{"compound": "AcB₂C₂", "space_group": "P4/mbm", "method": "r²SCAN, quasi-harmonic to first order", "r2SCAN-calculated average linear thermal expansivity at T = 300 K [×10⁻⁶ K⁻¹]": 4.7, "linear thermal expansivity α averaged from 300 K to 1000 K using the r2SCAN meta-GGA [×10⁻⁶ K⁻¹]": 6.0, "r2SCAN-calculated mean Grüneisen constant at 300 K": 1.06}